compound  case  method  remark  result
splitting of CCHCHC(CH)CHC* into co-products CCHCHCCHC* and CH* on the (0001) face of ruthenium  -  r2SCAN+rVV10//rev-vdW-DF2  not checked against measurements  energy change of the surface reaction, each species adsorbed on its own -0.51 eV
bare Mo(110)  reaction MoO2(acac)2 → C10H13MoO6* + H* (by C-H scission; MoO2(acac)2 = bis(acetylacetonato)dioxomolybdenum) at a full inhibitor layer of bis(dimethylamino)dimethylsilane (bound by SiMe2(NMe2)2 → SiC6H17N2* + ½ H2; 2.0 per nm²), 1.54 nm² cell  r2SCAN+rVV10  not checked against measurements; a product has no bond to the surface, and might desorb; the inhibitors move aside, over an unknown barrier  adsorbed-product state energy with respect to the isolated reactants -1.10 eV